DFT results

* Q³ α-cristobalite SiO2(101) surface (4.9 SiOH nm⁻²), band of the bend of OH bonded to Ta (mixed with the motion of the slab's own bonds; the 2nd highest in wavenumber of 3 such; 3 modes per cell) at the reacting site before the step Ta-O-H* + HfCl4 → Ta-O-HfCl3* + HCl (earlier: TaCl5 binds at O-H and loses Cl as HCl, then H2O replaces the grafted group's Cl with OH, releasing HCl (four times)), cell area 1.6 nm²: r²SCAN+rVV10 (remark: not checked against measurements; less sure, as it couples to atoms that were held) absolute IR intensity A per cell (E-field perpendicular to the surface) 60 km/mol